{"formula": "HfZrO4", "sg": "No. 7", "case": "W_Hf–H_i, spin magnetic moments of 2 and 1 μB in charge states +1 and 0, respectively, metastable in charge state 0", "xc": "HSE06", "charge-state transition level (+1/0) referenced to the VBM [eV]": 4.92, "charge-state transition level (+1/0) under the CBM [eV]": 0.70}
{"formula": "gas-phase dissociative ionization e⁻ + TeCl(NEt2) → TeCl⁺ + NEt2 + 2 e⁻", "xc": "PBE0-D3(BJ)//ωB97X-D3(BJ)", "remark": "not checked against measurements", "0 K thermochemical threshold energy [eV]": 10.73}
{"formula": "AlN(0001) otherwise covered with H", "case": "reaction B(C2H5)3(g) + NH2* → NH(B(C2H5)2)* + C2H6(g) (exchange with a surface group; the two bonds swap partners) at a surface Al atom, H on three top atoms in four, a neighbouring Al bears H, 1.00 nm² cell", "xc": "rev-vdW-DF2//r2SCAN+rVV10", "remark": "not checked against measurements; the surface rearranged as it relaxed", "transition-state energy above the adsorbed reactants [eV]": 1.43, "saddle-point energy relative to the reactant asymptote [eV]": 0.64, "reverse barrier from the adsorbed products [eV]": 2.16, "overall kinetic barrier (largest E_later − E_earlier over all pairs of states, counting desorption) [eV]": 1.43}
{"formula": "cubic diamond (C)", "case": "O_C–V_C, total magnetization (μB): 2 for q = 0, 3 for q = -1", "xc": "r2SCAN", "remark": "a lower electronic state was found; the spin is unsure; such energies were too low in their lab check", "Eem^vert (e⁻ capture, initial q = 0) [eV]": 0.81, "vertical electron photoionization energy of the defect in charge state -1 [eV]": 2.43, "vertical optical emission energy, defect to valence band, charge -1 before capture [eV]": 1.92, "vertical absorption energy for exciting a valence band electron to the defect at charge 0 [eV]": 3.55}
{"formula": "Si(111) with adsorbed H covering the rest of the surface", "case": "band of the rock of SiH3 bonded to Si (mixed with the motion of the slab's own bonds; 4 modes per cell) at the reacting site after the step Si2H6(g) → SiH3* + SiH3* (at two neighbouring top atoms (bare Si and bare Si)), 1.2 nm² supercell", "xc": "rev-vdW-DF2", "remark": "not checked against measurements; the product may have lower forms", "infrared band strength per cell for out-of-plane polarisation [km/mol]": 0.0}
{"formula": "the aqueous cleavage of the In-As bond of InCl2(H2O)-AsH2 (a cluster model of InAs) by H3PO4", "case": "3 further explicit waters, etchant at 1 mol/L, a path on which the metal first binds the new group", "xc": "r2SCAN-D4/SMD//B3LYP-D4", "remark": "this method missed its lab check; the metal has fewer neighbors than in many solids, so may react far more easily than its film; the metal may hold too few waters; ωB97M-V's barriers on metals are below measured ones", "log10 of the Eyring rate constant per bond (s⁻¹) at 25 °C and 1 M etchant": 2.0}
{"formula": "elementary step MoCl4* → MoCl3* + Cl* on NH-covered Mo(110) with 10.7 preadsorbed NH per nm²", "case": "1.12 nm² surface supercell", "xc": "r2SCAN+rVV10//rev-vdW-DF2", "remark": "the same calculation in rev-vdW-DF2 missed its lab check on clean surfaces' barriers; an adsorbed state may be short-lived", "reaction barrier measured from the adsorbed reactant [eV]": 0.01}
{"formula": "Si0.5Ge0.5(100), with OH on each dimer's Si and H on its Ge, on alternate sides of the row", "case": "F atom (bonded to Si of the surface; F-surface Si 1.59 Å) of reacted ClF3 (split into Cl (on Si) and 3 × F (on Si)), coverage 0.82 per nm²", "xc": "r2SCAN+rVV10", "remark": "one random arrangement of the alloy; other products may be lower", "height along the surface normal, measured from the adsorbate-free slab's topmost heavy atom [angstrom]": 0.1}
{"formula": "α-cristobalite SiO2(101) slab with single (Q3) silanols at a coverage of 4.9 nm⁻²", "case": "C atom (bonded to 2 H, C and Al; C-C 1.54 Å, C-Al 1.97 Å) of intact adsorbed AlEt2Cl, adsorbed at a surface density of 0.61 × 10¹⁴ per cm²", "xc": "PBEsol ΔSCF on r2SCAN+rVV10 geometries", "remark": "its lab check passed, but had no case like this", "BE(C 1s) relative to E_vac of the surface prior to adsorption (single-line experimental calibration) [eV]": 289.07}
{"formula": "bare monoclinic HfO2(-111)", "case": "Zr atom (bonded to 4 N, and to 2 O of the surface) of intact adsorbed Zr(NMe2)4, coverage 0.76 per nm²", "xc": "r2SCAN ΔSCF on r2SCAN+rVV10 geometries", "remark": "its lab check passed, but had no case like this; its calibration, in a metal, may not carry over; less sure for a transition metal in a compound", "BE(Zr 3d5/2) relative to E_vac of the surface prior to adsorption (single-line experimental calibration) [eV]": 185.79}
{"formula": "water-induced Si–H scission in the Si model cluster SiH(SiH3)(OH)-H under aqueous conditions", "case": "pure water, 3 explicit water molecules added, via the associative pathway", "xc": "r2SCAN-D4/SMD//B3LYP-D4", "remark": "this method missed its lab check; in ωB97M-V/SMD it lies below a neighboring minimum, so is no barrier from that side", "ΔG_TS1 vs. isolated reactants (Si–O bond making plus 2 H transfers, T = 25 °C) [kJ mol⁻¹]": 72.7}
{"formula": "amorphous In-Zn mixed oxide with a molar In-to-Zn ratio of 1:5", "case": "O atom (neighbours Zn at 1.95 Å (which has 4 O), Zn at 2.01 Å (4 O), Zn at 2.01 Å (4 O), In at 2.19 Å (5 O)), sample 2, generated by quenching, no defect introduced, smeared by 1 eV, energy axis anchored to the peak position measured for ZnO", "xc": "r2SCAN with half a core hole", "remark": "such values missed their lab check; a learned potential made the glass", "O K-edge onset energy (σ = 0.25 Mb) [eV]": 531.61, "center of mass of the O K-edge XAS spectrum between 528 and 548 eV [eV]": 538.82, "O K-edge XANES peak energy (peak 1 of 4) [eV]": 534.1, "O K-edge NEXAFS peak energy (2nd peak out of 4) [eV]": 536.4, "hν at O K-edge XAS peak 3 of 4 [eV]": 540.6, "O K-edge NEXAFS peak position (4th of 4) [eV]": 545.3}
{"formula": "amorphous Ga-Zn mixed oxide with a molar Ga-to-Zn ratio of 5:1", "case": "O atom (bonded to 3 Ga; 3.37 Å from the defect) at an O vacancy (charge 0; the missing O was bonded to 3 Ga; nearest metals Ga at 1.5 Å, Ga at 1.7 Å, Ga at 2.9 Å, Ga at 3.0 Å and Zn at 3.5 Å)", "xc": "r2SCAN", "remark": "not checked against measurements; a learned potential made the glass; with the core hole its sign may differ", "initial-state chemical shift of the O 1s binding energy from its mean in the defect-free film [eV]": 0.34, "initial-state O 1s core-level binding energy shift relative to the same atom in the defect-free structure [eV]": -0.19}
{"formula": "an O vacancy near the interface of Al2SiO5 on GaN(0001)", "case": "1.5 Å into the amorphous Al2SiO5 from interface 2, the N face, (000-1), of GaN against Al2SiO5, at a site bonded to 2 Al + 1 Si, Fermi level at the VBM of GaN, against O2 molecules", "xc": "HISS", "remark": "one site in one model; not checked against measurements", "formation energy (q = +1) [eV]": 3.62, "formation energy (q = 0) [eV]": 6.19}
{"formula": "polar orthorhombic (Pca21) ZrO2 with La on 12.5% of the cation sites and W on 6.25% of the cation sites", "case": "stress-free, one quasi-random Zr26La4W2O64 cell, single domain, axis 1 the long one and 3 along the polarization as counted from fluorite", "xc": "PBEsol", "remark": "not checked against measurements", "piezoelectric modulus e33 [C m⁻²]": -1.83, "piezoelectric modulus e31 [C m⁻²]": -1.86, "piezoelectric modulus e32 [C m⁻²]": -1.35, "piezoelectric modulus e15 [C m⁻²]": -0.20, "piezoelectric modulus e24 [C m⁻²]": 0.69}
{"formula": "the aqueous cleavage of the Ge-Ge bond of Ge(GeH3)2(OH)-GeH3 (a cluster model of germanium) by OH⁻ with N(CH3)4⁺", "case": "3 further explicit waters, etchant at 1 mol/L, its parts already together, direct path with no adduct", "xc": "ωB97M-V/SMD//B3LYP-D4", "remark": "this method missed its lab check; the change with temperature is unreliable; ωB97M-V's barriers for Ge and SiGe are far above those from measured etch rates", "effective activation Gibbs energy at 80 °C (maximum rise above the lowest preceding minimum, reactants included) [kJ mol⁻¹]": 84.7, "log₁₀(k_TST/s⁻¹) per bond (80 °C, [preassociated etchant] = 1 M)": 0.3}